| Crystal | Space group | System | Theory | Remark | Axial ⁹¹Zr hyperfine coupling b (A∥ = a + 2b) [MHz] |
|---|---|---|---|---|---|
| monoclinic ZrO2 | P2_1/c | zirconium-site niobium adjacent to a vacancy on the oxygen sublattice, charge -2, spin 1/2, on the O site with 4 Zr at a mean 2.21 Å, about C1 symmetry, nucleus: Zr with 6 O at 2.08 to 2.26 Å, 3.2 Å from the atom with the most spin | DD-PBE0 on HSE06 geometries | hardly checked against measurements for such a metal; the isotropic part lacks core polarization | 1.50 |